Relaxed structures from a DFT study of Sc on Mg's site next to a vacancy of Mg in MgO (Fm-3m)

They can include metastable forms and reference structures, such as a clean host or a free molecule. Learned potentials proposed many of the starting structures, and made any amorphous part.

A periodic cell (Mg78O80Sc, charge -1), relaxed in DD-r2SCAN (33.3% exact exchange):
159
Lattice="4.1658 8.3316 -8.3316 8.3316 8.3316 4.1658 8.3316 -8.3316 4.1658" pbc="T T T"
Mg 4.173 8.337 -8.32
Mg 4.162 6.249 -6.251
O 6.248 6.238 -6.247
Mg 6.248 8.315 -6.247
Mg 8.264 10.477 -6.244
O 8.327 2.083 -4.165
Mg 10.416 2.08 -4.154
Mg 4.169 4.162 -4.169
O 6.249 4.165 -4.165
Mg 8.329 4.164 -4.166
O 10.396 4.165 -4.181
O 4.163 6.245 -4.165
Mg 6.251 6.25 -4.165
O 8.327 6.246 -4.164
Mg 10.399 6.243 -4.157
O 12.496 6.246 -4.162
O 6.246 8.313 -4.152
Mg 8.318 8.343 -4.175
O 10.413 8.33 -4.164
Mg 12.474 8.354 -4.158
O 8.331 10.415 -4.166
Mg 10.398 10.427 -4.175
O 10.431 12.498 -4.152
Mg 12.497 12.499 -4.163
Mg 12.502 4.126 -4.108
O 8.33 -0.004 -2.081
Mg 10.422 0.007 -2.085
O 12.484 -0.019 -2.082
O 14.579 1.947 -2.086
O 2.084 2.072 -2.096
Mg 4.16 2.081 -2.075
O 6.248 2.081 -2.078
Mg 8.329 2.076 -2.08
O 10.396 2.07 -2.084
Mg 12.562 2.145 -2.079
O 4.176 4.168 -2.091
Mg 6.246 4.162 -2.074
O 8.324 4.165 -2.085
Mg 10.391 4.16 -2.078
O 12.358 4.174 -2.091
O 6.247 6.248 -2.076
Mg 8.328 6.254 -2.081
O 10.396 6.263 -2.084
O 14.58 6.387 -2.083
O 8.329 8.335 -2.082
Mg 10.411 8.329 -2.082
O 12.487 8.342 -2.085
Mg 14.579 8.374 -2.05
Mg 8.319 10.424 -2.094
O 10.411 10.413 -2.083
Mg 12.488 10.418 -2.081
O 14.579 10.422 -2.083
Mg 16.67 10.417 -2.077
Mg 10.401 12.496 -2.094
O 12.498 12.496 -2.079
Mg 14.58 12.499 -2.082
Mg 12.5 6.192 -2.043
Mg 16.659 6.192 -2.042
Mg 14.579 2.15 -0.067
Mg 12.562 4.163 -0.063
Mg 16.595 4.163 -0.062
Mg 6.243 -2.078 -0.001
O 8.334 -2.081 0.004
Mg 10.414 -2.079 -0.015
O 2.083 -0.018 -0.012
Mg 4.157 0.005 0.01
O 6.25 0 0.004
Mg 8.33 0.001 -0.003
O 10.415 -0.001 0.003
Mg 12.51 0.013 -0.013
O 4.167 2.08 -0.001
Mg 6.246 2.081 0.012
O 8.333 2.078 0.002
Mg 10.425 2.094 -0.013
O 12.496 2.082 0.001
O 6.266 4.166 -0.011
Mg 8.334 4.163 0.002
O 10.398 4.166 0.011
Mg 6.261 6.242 0.011
Mg 10.416 6.24 0.001
Mg 14.579 6.184 -0.035
Mg 18.745 6.241 0.001
O 8.332 6.251 0.002
O 12.496 6.251 0.002
O 16.663 6.251 0.003
Mg 8.333 8.333 0.001
O 10.414 8.328 0
Mg 12.501 8.325 0.001
O 14.579 8.345 0.012
Mg 16.658 8.325 0.001
O 18.745 8.33 0.001
Mg 10.412 10.404 -0.006
O 12.497 10.415 -0.001
Mg 14.578 10.417 0.012
O 10.417 12.498 -0.004
Mg 2.083 2.118 0.066
Mg 4.161 4.126 0.059
O 14.579 4.17 0.136
Mg 10.415 -4.198 2.041
Mg 6.252 -4.169 2.088
O 8.324 -4.163 2.075
Mg 4.167 -2.082 2.083
O 6.251 -2.084 2.087
Mg 8.311 -2.09 2.063
O 10.416 -2.072 2.083
Mg 12.518 -2.088 2.061
O 4.178 -0.018 2.085
Mg 6.235 0.01 2.085
O 8.335 -0.008 2.09
Mg 10.418 0.017 2.065
O 12.494 -0.005 2.089
Mg 14.582 0.012 2.073
O 6.267 2.07 2.085
Mg 8.333 2.082 2.081
O 10.415 2.08 2.084
Mg 12.51 2.096 2.071
O 14.578 2.07 2.103
O 4.304 4.174 2.076
Mg 6.271 4.161 2.091
O 8.339 4.165 2.087
Mg 10.425 4.167 2.072
O 12.483 4.166 2.102
Mg 14.578 4.164 2.099
O 16.673 4.166 2.101
O 10.415 6.248 2.082
Mg 12.503 6.24 2.078
Mg 16.654 6.239 2.075
O 18.743 6.248 2.084
O 6.266 6.263 2.085
Mg 8.337 6.253 2.087
O 14.579 6.262 2.102
O 8.333 8.334 2.084
Mg 10.417 8.335 2.091
O 12.497 8.331 2.085
Mg 14.577 8.323 2.081
O 10.415 -4.164 4.029
O 8.33 -6.251 4.164
Sc 10.414 -2.161 4.245
O 12.498 -2.085 4.17
O 10.415 0.001 4.156
Mg 12.519 0.023 4.173
O 14.58 -0.005 4.169
O 8.336 2.083 4.168
Mg 10.416 2.096 4.161
O 12.495 2.083 4.171
Mg 14.585 2.082 4.168
O 16.664 2.081 4.169
O 10.411 4.165 4.169
Mg 12.496 4.168 4.166
O 14.578 4.166 4.176
Mg 16.66 4.162 4.162
O 8.334 6.246 4.168
Mg 10.416 6.249 4.162
O 12.497 6.246 4.17
O 12.506 0.01 6.247
O 12.494 4.165 6.248
Mg 14.582 -0.004 6.257
O 14.582 2.081 6.251
Mg 16.67 2.083 6.256

A periodic cell (Mg78O80Sc, charge +1, net moment 2 μB), relaxed in r2SCAN:
159
Lattice="4.2038 8.4076 -8.4076 8.4076 8.4076 4.2038 8.4076 -8.4076 4.2038" pbc="T T T"
O 8.409 4.203 -6.303
Mg 4.198 6.296 -6.308
O 6.306 6.292 -6.307
Mg 6.301 8.348 -6.303
O 8.399 8.408 -6.305
Mg 8.383 10.548 -6.304
Mg 12.612 0.004 -4.201
O 8.405 2.104 -4.201
Mg 10.506 2.099 -4.199
O 12.616 2.103 -4.199
Mg 4.207 4.199 -4.211
O 6.305 4.204 -4.205
Mg 8.399 4.2 -4.204
O 10.503 4.205 -4.205
Mg 12.62 4.171 -4.173
O 4.203 6.306 -4.209
Mg 6.306 6.295 -4.201
O 8.403 6.306 -4.203
Mg 10.497 6.304 -4.198
O 12.613 6.301 -4.197
O 6.305 8.404 -4.206
Mg 8.404 8.412 -4.204
O 10.506 8.408 -4.206
Mg 12.592 8.433 -4.199
O 8.399 10.516 -4.21
Mg 10.503 10.516 -4.206
O 10.516 12.614 -4.202
O 8.404 -0.003 -2.101
Mg 10.508 0.006 -2.104
O 12.615 -0.003 -2.102
O 14.711 2.013 -2.101
O 2.101 2.093 -2.113
Mg 4.202 2.102 -2.104
O 6.301 2.103 -2.095
Mg 8.398 2.096 -2.101
O 10.499 2.097 -2.103
Mg 12.629 2.138 -2.103
O 4.21 4.208 -2.11
Mg 6.3 4.2 -2.099
O 8.395 4.205 -2.1
Mg 10.462 4.198 -2.101
O 12.502 4.205 -2.107
O 6.302 6.308 -2.098
Mg 8.4 6.31 -2.1
O 10.504 6.307 -2.104
Mg 12.62 6.279 -2.068
Mg 16.805 6.283 -2.065
O 14.714 6.44 -2.103
Mg 6.307 8.411 -2.104
O 8.405 8.409 -2.104
Mg 10.51 8.409 -2.102
O 12.602 8.418 -2.107
Mg 14.712 8.46 -2.077
Mg 8.406 10.512 -2.105
O 10.504 10.512 -2.107
Mg 12.604 10.514 -2.102
O 14.714 10.519 -2.106
Mg 16.822 10.514 -2.095
Mg 10.503 12.61 -2.109
O 12.612 12.611 -2.106
Mg 14.714 12.607 -2.1
Mg 6.303 -2.096 0.006
O 8.406 -2.101 -0.001
Mg 10.509 -2.096 -0.016
O 2.102 0.001 0.007
Mg 4.201 0.005 0
O 6.302 -0.001 0.002
Mg 8.406 0.003 -0.004
O 10.511 0.001 -0.002
Mg 12.613 0.004 -0.006
Mg 2.101 2.143 0.02
O 4.197 2.104 0.006
Mg 6.306 2.1 0.002
O 8.407 2.102 0.002
Mg 10.511 2.106 -0.008
O 12.618 2.106 -0.007
Mg 14.712 2.128 -0.023
Mg 4.194 4.171 0.027
O 6.307 4.206 0.004
Mg 8.409 4.202 0
O 10.505 4.206 0.002
Mg 12.639 4.205 -0.045
Mg 16.789 4.206 -0.03
Mg 6.316 6.304 0.006
O 8.408 6.306 0.002
Mg 10.51 6.306 -0.001
O 12.616 6.303 -0.003
Mg 14.712 6.286 -0.041
O 16.81 6.303 -0.001
Mg 18.918 6.306 0.002
Mg 8.41 8.409 0
O 10.509 8.404 -0.003
Mg 12.612 8.41 -0.002
O 14.712 8.42 0.01
Mg 16.811 8.41 0.001
O 18.918 8.406 0.002
Mg 10.509 10.502 -0.01
O 12.609 10.512 -0.003
Mg 14.71 10.515 0.009
O 10.509 12.615 -0.009
O 14.712 4.202 0.093
Mg 6.31 -4.207 2.109
O 8.402 -4.199 2.097
Mg 10.512 -4.226 2.052
Mg 4.207 -2.112 2.105
O 6.304 -2.098 2.108
Mg 8.39 -2.103 2.081
O 10.51 -2.09 2.101
Mg 12.629 -2.105 2.078
Mg 6.301 0.007 2.104
O 8.409 -0.004 2.106
Mg 10.513 0.016 2.085
O 12.613 -0.002 2.104
O 6.311 2.1 2.103
Mg 8.415 2.1 2.099
O 10.516 2.103 2.098
Mg 12.617 2.106 2.096
O 14.714 2.103 2.107
O 4.307 4.208 2.105
Mg 6.355 4.202 2.107
O 8.419 4.206 2.103
Mg 10.517 4.203 2.093
O 12.619 4.204 2.101
O 16.813 4.205 2.106
O 6.31 6.307 2.104
Mg 8.417 6.311 2.103
O 10.515 6.308 2.103
Mg 12.615 6.306 2.095
O 14.711 6.301 2.102
Mg 16.811 6.306 2.096
O 18.917 6.307 2.098
O 8.409 8.407 2.104
Mg 10.512 8.414 2.099
O 12.61 8.407 2.104
Mg 14.71 8.408 2.096
Mg 14.718 4.203 2.156
O 10.51 -4.203 4.075
O 12.609 -2.108 4.212
O 10.511 0.002 4.192
Mg 12.631 0.025 4.209
O 14.713 -0.002 4.205
O 8.411 2.106 4.2
Mg 10.513 2.115 4.198
O 12.614 2.106 4.203
Mg 14.719 2.1 4.215
O 16.814 2.103 4.203
Mg 8.414 4.203 4.206
O 10.516 4.204 4.199
Mg 12.613 4.203 4.213
O 14.713 4.206 4.215
Mg 16.816 4.203 4.206
O 8.413 6.305 4.204
Mg 10.513 6.296 4.199
O 12.612 6.306 4.206
Sc 10.509 -2.172 4.279
O 12.62 0.01 6.304
Mg 14.713 0.002 6.312
O 14.718 2.102 6.31
Mg 16.818 2.103 6.307

A periodic cell (Mg78O80Sc, charge -1), relaxed in r2SCAN:
159
Lattice="4.2038 8.4076 -8.4076 8.4076 8.4076 4.2038 8.4076 -8.4076 4.2038" pbc="T T T"
Mg 4.211 8.413 -8.396
Mg 4.2 6.306 -6.308
O 6.305 6.295 -6.304
Mg 6.305 8.391 -6.303
Mg 8.34 10.573 -6.301
O 8.402 2.102 -4.203
Mg 10.511 2.1 -4.192
Mg 4.207 4.201 -4.207
O 6.306 4.203 -4.203
Mg 8.405 4.202 -4.204
O 10.491 4.204 -4.219
O 4.201 6.302 -4.203
Mg 6.308 6.307 -4.202
O 8.403 6.303 -4.202
Mg 10.493 6.3 -4.195
O 12.611 6.303 -4.199
O 6.303 8.389 -4.189
Mg 8.394 8.42 -4.213
O 10.509 8.405 -4.202
Mg 12.59 8.429 -4.196
O 8.406 10.51 -4.204
Mg 10.494 10.522 -4.213
O 10.526 12.612 -4.19
Mg 12.611 12.613 -4.201
Mg 12.617 4.166 -4.144
O 8.406 -0.005 -2.1
Mg 10.517 0.008 -2.104
O 12.597 -0.019 -2.101
O 14.712 1.965 -2.106
O 2.103 2.092 -2.114
Mg 4.198 2.101 -2.094
O 6.304 2.1 -2.097
Mg 8.405 2.095 -2.099
O 10.491 2.089 -2.103
Mg 12.677 2.165 -2.098
O 4.214 4.206 -2.109
Mg 6.303 4.2 -2.093
O 8.4 4.203 -2.104
Mg 10.486 4.198 -2.097
O 12.471 4.212 -2.11
Mg 12.615 6.248 -2.064
Mg 16.81 6.248 -2.063
O 6.303 6.305 -2.094
Mg 8.404 6.312 -2.1
O 10.491 6.32 -2.103
O 14.713 6.443 -2.105
O 8.405 8.411 -2.101
Mg 10.506 8.405 -2.102
O 12.602 8.417 -2.104
Mg 14.712 8.45 -2.072
Mg 8.395 10.519 -2.113
O 10.506 10.508 -2.103
Mg 12.602 10.513 -2.1
O 14.712 10.516 -2.102
Mg 16.822 10.512 -2.096
Mg 10.496 12.61 -2.113
O 12.613 12.61 -2.097
Mg 14.713 12.613 -2.101
Mg 14.712 2.17 -0.068
Mg 12.677 4.201 -0.064
Mg 16.747 4.201 -0.063
Mg 6.3 -2.097 -0.001
O 8.41 -2.1 0.004
Mg 10.509 -2.097 -0.015
O 2.102 -0.018 -0.013
Mg 4.195 0.005 0.01
O 6.306 0.001 0.004
Mg 8.406 0.001 -0.003
O 10.51 -0.001 0.003
Mg 12.623 0.013 -0.013
O 4.203 2.101 0
Mg 6.303 2.1 0.012
O 8.409 2.097 0.002
Mg 10.52 2.113 -0.013
O 12.61 2.102 0.001
O 6.323 4.204 -0.011
Mg 8.41 4.201 0.002
O 10.492 4.204 0.011
Mg 14.712 6.24 -0.035
Mg 6.319 6.299 0.01
O 8.408 6.308 0.001
Mg 10.511 6.297 0
O 12.611 6.308 0.001
O 16.814 6.307 0.001
Mg 18.916 6.298 0.001
Mg 8.409 8.409 0.001
O 10.51 8.405 0
Mg 12.615 8.401 0
O 14.712 8.42 0.011
Mg 16.81 8.401 0.001
O 18.916 8.406 0.001
Mg 10.507 10.499 -0.006
O 12.611 10.51 -0.001
Mg 14.711 10.511 0.012
O 10.512 12.613 -0.003
Mg 2.102 2.136 0.067
Mg 4.198 4.166 0.061
O 14.712 4.208 0.137
Mg 6.31 -4.207 2.108
O 8.4 -4.201 2.094
Mg 10.511 -4.233 2.061
Mg 4.205 -2.101 2.103
O 6.309 -2.103 2.107
Mg 8.389 -2.109 2.083
O 10.511 -2.091 2.101
Mg 12.63 -2.107 2.082
O 4.216 -0.018 2.104
Mg 6.293 0.01 2.104
O 8.412 -0.009 2.109
Mg 10.514 0.015 2.086
O 12.608 -0.005 2.108
Mg 14.715 0.012 2.092
O 6.324 2.089 2.104
Mg 8.409 2.1 2.1
O 10.511 2.099 2.103
Mg 12.624 2.115 2.09
O 14.711 2.089 2.122
O 4.343 4.212 2.095
Mg 6.328 4.198 2.11
O 8.415 4.203 2.106
Mg 10.52 4.205 2.09
O 12.597 4.204 2.121
Mg 14.711 4.202 2.118
O 16.826 4.204 2.121
O 6.323 6.32 2.103
Mg 8.413 6.311 2.106
O 10.51 6.306 2.1
Mg 12.618 6.297 2.097
O 14.712 6.319 2.121
Mg 16.805 6.296 2.094
O 18.913 6.305 2.103
O 8.409 8.41 2.103
Mg 10.512 8.412 2.11
O 12.611 8.407 2.103
Mg 14.71 8.399 2.1
O 10.51 -4.2 4.068
O 8.407 -6.307 4.203
O 12.611 -2.105 4.208
O 10.51 0.002 4.193
Mg 12.631 0.021 4.211
O 14.712 -0.005 4.207
O 8.413 2.102 4.206
Mg 10.511 2.115 4.199
O 12.609 2.102 4.209
Mg 14.718 2.101 4.206
O 16.816 2.099 4.207
O 10.506 4.203 4.207
Mg 12.61 4.206 4.204
O 14.711 4.204 4.214
Mg 16.812 4.2 4.2
O 8.41 6.303 4.205
Mg 10.511 6.306 4.2
O 12.611 6.303 4.208
Sc 10.509 -2.184 4.288
O 12.62 0.009 6.304
Mg 14.714 -0.004 6.314
O 14.715 2.1 6.308
Mg 16.822 2.102 6.314
O 12.608 4.203 6.305

A periodic cell (Mg78O80Sc, charge +1, net moment 2 μB), relaxed in HSEsol:
159
Lattice="4.1752 8.3503 -8.3503 8.3503 8.3503 4.1752 8.3503 -8.3503 4.1752" pbc="T T T"
O 8.352 4.174 -6.26
Mg 4.168 6.249 -6.267
O 6.265 6.236 -6.265
Mg 6.264 8.231 -6.268
O 8.325 8.367 -6.261
O 8.348 2.089 -4.173
Mg 10.432 2.087 -4.173
O 12.534 2.089 -4.166
Mg 4.179 4.171 -4.182
O 6.263 4.174 -4.175
Mg 8.345 4.172 -4.173
O 10.433 4.176 -4.175
Mg 6.265 6.245 -4.169
O 4.176 6.267 -4.182
O 8.344 6.266 -4.177
Mg 10.427 6.258 -4.165
O 12.532 6.255 -4.165
O 10.435 8.349 -4.178
O 6.262 8.358 -4.197
Mg 8.355 8.353 -4.176
Mg 12.508 8.371 -4.168
O 8.337 10.444 -4.182
Mg 10.443 10.44 -4.174
O 10.453 12.527 -4.167
Mg 12.536 4.14 -4.133
Mg 6.259 0.004 -2.09
O 8.343 -0.006 -2.088
Mg 10.432 0.004 -2.091
O 12.553 0.018 -2.086
O 2.087 2.078 -2.106
Mg 4.177 2.09 -2.093
O 6.259 2.088 -2.081
Mg 8.342 2.084 -2.087
O 10.421 2.078 -2.085
Mg 12.492 2.131 -2.085
O 14.613 2.083 -2.078
O 4.181 4.179 -2.098
Mg 6.257 4.172 -2.081
O 8.339 4.177 -2.086
Mg 10.397 4.176 -2.087
O 12.428 4.165 -2.076
Mg 12.534 6.226 -2.051
Mg 16.691 6.227 -2.05
O 6.259 6.268 -2.087
Mg 8.345 6.266 -2.085
O 10.43 6.267 -2.088
O 14.613 6.393 -2.084
Mg 6.264 8.346 -2.082
Mg 10.439 8.348 -2.087
O 8.341 8.357 -2.093
O 12.516 8.359 -2.091
Mg 14.613 8.402 -2.067
Mg 8.354 10.44 -2.091
O 10.43 10.442 -2.093
Mg 12.52 10.442 -2.087
O 14.615 10.446 -2.092
Mg 16.707 10.442 -2.081
Mg 10.439 12.525 -2.095
O 12.527 12.524 -2.089
Mg 14.614 12.517 -2.086
Mg 6.258 -2.076 0.011
O 8.347 -2.09 -0.005
Mg 10.436 -2.082 -0.016
O 2.089 0.02 0.026
Mg 4.172 0.009 -0.001
O 6.258 -0.004 0
Mg 8.348 0.001 -0.004
O 10.441 0 -0.004
Mg 12.522 0.004 -0.006
Mg 2.088 2.129 -0.033
O 4.167 2.088 0.008
Mg 6.267 2.088 0
O 8.349 2.084 0.002
Mg 10.429 2.089 -0.003
O 12.538 2.093 -0.005
Mg 14.613 2.062 0.024
Mg 4.165 4.139 0.039
O 6.264 4.176 0.001
Mg 8.347 4.175 0.001
O 10.423 4.176 0.009
Mg 12.492 4.175 -0.044
O 14.613 4.166 0.003
Mg 16.733 4.175 -0.042
Mg 6.272 6.257 0.009
O 8.348 6.267 0.002
Mg 10.431 6.266 -0.001
O 12.532 6.257 0
Mg 14.612 6.298 -0.041
O 16.692 6.257 0
Mg 18.796 6.267 -0.001
O 10.436 8.348 -0.004
Mg 8.351 8.352 0.001
Mg 12.521 8.357 -0.004
O 14.611 8.368 0.012
Mg 16.702 8.356 -0.001
O 18.792 8.351 0.006
Mg 10.437 10.43 -0.011
O 12.523 10.441 -0.004
Mg 14.612 10.445 0.008
Mg 10.44 -4.195 2.038
Mg 6.268 -4.178 2.103
O 8.344 -4.171 2.082
Mg 4.184 -2.102 2.09
O 6.26 -2.08 2.095
Mg 8.333 -2.093 2.069
O 10.44 -2.077 2.091
Mg 12.543 -2.094 2.065
Mg 6.264 0.005 2.089
O 8.354 -0.009 2.091
Mg 10.44 0.013 2.073
O 12.532 0 2.087
Mg 4.207 2.129 2.09
O 6.278 2.077 2.09
Mg 8.355 2.085 2.086
O 10.444 2.088 2.084
Mg 12.522 2.092 2.083
O 14.612 2.111 2.079
O 4.269 4.164 2.1
Mg 6.302 4.176 2.089
O 8.359 4.177 2.091
Mg 10.437 4.177 2.081
O 12.552 4.175 2.069
O 16.672 4.176 2.068
O 14.61 6.238 2.069
O 6.268 6.267 2.091
Mg 8.355 6.27 2.089
O 10.443 6.267 2.09
Mg 12.527 6.265 2.078
Mg 16.696 6.264 2.076
O 18.789 6.266 2.083
O 12.524 8.349 2.089
O 8.354 8.354 2.091
Mg 10.439 8.355 2.082
Mg 14.611 4.181 2.206
O 10.439 -4.177 4.047
Mg 8.353 -8.341 4.177
O 12.52 -2.095 4.184
O 10.442 -0.006 4.163
Mg 12.544 0.022 4.183
O 14.612 0.002 4.173
O 8.357 2.088 4.173
Mg 10.44 2.098 4.17
O 12.529 2.093 4.171
Mg 14.616 2.082 4.194
O 16.695 2.092 4.169
Mg 8.357 4.175 4.176
O 10.446 4.174 4.167
Mg 12.519 4.176 4.19
O 14.61 4.179 4.201
Mg 16.703 4.175 4.184
O 18.783 4.18 4.16
O 8.36 6.268 4.179
Mg 10.441 6.251 4.163
O 12.526 6.263 4.176
Sc 10.439 -2.162 4.251
O 12.535 0.009 6.262
Mg 14.613 -0.002 6.27
O 14.617 2.087 6.268
Mg 16.699 2.09 6.262

A periodic cell (Mg78O80Sc, net moment 1 μB), relaxed in HSEsol:
159
Lattice="4.1752 8.3503 -8.3503 8.3503 8.3503 4.1752 8.3503 -8.3503 4.1752" pbc="T T T"
O 6.262 6.24 -6.261
Mg 4.166 6.251 -6.265
Mg 6.262 8.238 -6.257
O 8.323 8.371 -6.261
Mg 12.526 0.011 -4.171
O 8.345 2.086 -4.175
Mg 10.428 2.087 -4.175
O 12.531 2.088 -4.171
Mg 4.179 4.17 -4.181
O 6.263 4.174 -4.175
Mg 8.346 4.171 -4.176
O 10.421 4.176 -4.189
O 4.178 6.269 -4.181
Mg 6.265 6.251 -4.167
O 8.341 6.269 -4.18
Mg 10.424 6.258 -4.167
O 12.529 6.256 -4.172
O 10.434 8.349 -4.179
O 6.261 8.368 -4.197
Mg 8.347 8.365 -4.175
Mg 12.506 8.37 -4.167
O 8.345 10.438 -4.18
Mg 10.435 10.451 -4.173
O 10.454 12.527 -4.163
Mg 12.527 12.526 -4.172
O 12.534 14.62 -4.168
Mg 12.527 4.14 -4.127
O 8.347 -0.005 -2.086
Mg 10.431 0.005 -2.09
O 12.552 0.021 -2.086
O 2.089 2.077 -2.105
Mg 4.179 2.088 -2.092
O 6.261 2.085 -2.083
Mg 8.344 2.081 -2.087
O 10.416 2.074 -2.089
Mg 12.488 2.146 -2.083
O 14.612 2.082 -2.088
O 4.185 4.178 -2.097
Mg 6.261 4.172 -2.081
O 8.342 4.177 -2.091
Mg 10.407 4.178 -2.084
O 12.398 4.167 -2.096
Mg 12.533 6.208 -2.051
O 6.261 6.27 -2.088
Mg 8.348 6.269 -2.085
O 10.423 6.273 -2.091
O 14.612 6.392 -2.095
Mg 10.438 8.346 -2.086
O 8.345 8.354 -2.091
O 12.515 8.357 -2.092
Mg 14.612 8.39 -2.058
Mg 8.349 10.448 -2.087
O 10.435 10.436 -2.089
Mg 12.518 10.439 -2.085
O 14.612 10.442 -2.089
Mg 16.705 10.438 -2.083
Mg 10.426 12.525 -2.098
O 12.526 12.524 -2.085
Mg 14.613 12.517 -2.087
Mg 16.692 6.208 -2.049
Mg 12.581 4.172 -0.055
Mg 16.642 4.172 -0.054
Mg 6.257 -2.082 -0.002
O 8.352 -2.085 0.002
Mg 10.437 -2.082 -0.015
O 2.088 0.024 0.031
Mg 4.174 0.01 0.002
O 6.259 0.003 0.007
Mg 8.348 0.001 -0.004
O 10.442 0.001 -0.002
Mg 12.529 0.015 -0.003
Mg 2.087 2.133 -0.034
O 4.169 2.088 0.005
Mg 6.27 2.088 0.001
O 8.352 2.084 0.002
Mg 10.437 2.099 -0.002
O 12.529 2.087 -0.004
Mg 14.612 2.146 0.038
Mg 4.173 4.14 0.05
O 6.278 4.176 -0.01
Mg 8.353 4.176 0.002
O 10.424 4.176 0.01
Mg 14.611 6.2 -0.039
Mg 6.275 6.257 0.011
O 8.351 6.266 0.002
Mg 10.44 6.255 -0.001
O 12.525 6.26 0.001
O 16.699 6.26 0.001
Mg 18.787 6.256 0
O 10.438 8.347 -0.002
Mg 12.53 8.343 -0.003
Mg 16.692 8.342 -0.001
Mg 8.352 8.351 0.001
O 14.61 8.359 0.011
O 18.791 8.35 0.006
Mg 10.438 10.429 -0.01
O 12.525 10.438 -0.002
Mg 14.612 10.437 0.009
O 10.442 12.53 -0.007
O 14.611 4.161 0.123
Mg 10.439 -4.194 2.037
Mg 6.265 -4.178 2.092
O 8.342 -4.172 2.08
Mg 4.183 -2.1 2.088
O 6.258 -2.079 2.092
Mg 8.332 -2.093 2.067
O 10.441 -2.078 2.09
Mg 12.544 -2.092 2.067
Mg 6.263 0.007 2.089
O 8.355 -0.009 2.093
Mg 10.441 0.013 2.073
O 12.527 -0.004 2.09
Mg 14.615 0.007 2.092
Mg 4.211 2.147 2.093
O 6.285 2.074 2.089
Mg 8.355 2.087 2.087
O 10.439 2.083 2.089
Mg 12.527 2.1 2.088
O 14.611 2.073 2.111
O 4.302 4.167 2.081
Mg 6.294 4.178 2.095
O 8.359 4.177 2.092
Mg 10.447 4.177 2.078
O 12.513 4.175 2.105
Mg 14.61 4.181 2.112
O 16.71 4.176 2.102
O 6.277 6.273 2.091
Mg 8.355 6.269 2.091
O 10.439 6.272 2.095
Mg 12.532 6.256 2.082
O 14.609 6.271 2.102
Mg 16.69 6.254 2.079
O 18.793 6.271 2.087
Mg 14.61 8.34 2.082
O 8.356 8.355 2.094
Mg 10.441 8.353 2.082
O 12.52 8.352 2.093
O 10.438 -4.179 4.043
O 12.522 -2.094 4.18
O 10.439 -0.007 4.163
Mg 12.545 0.02 4.185
O 14.613 -0.006 4.18
O 8.356 2.086 4.176
Mg 10.439 2.097 4.172
O 12.522 2.086 4.18
Mg 14.616 2.087 4.181
O 16.701 2.086 4.177
O 10.436 4.174 4.178
Mg 12.523 4.175 4.176
O 14.609 4.178 4.185
Mg 16.697 4.175 4.17
Mg 10.44 6.251 4.166
O 12.519 6.27 4.185
Sc 10.438 -2.164 4.254
O 12.534 0.006 6.262
Mg 14.611 -0.005 6.27
O 14.615 2.085 6.265
Mg 16.697 2.09 6.259
O 12.523 4.174 6.262
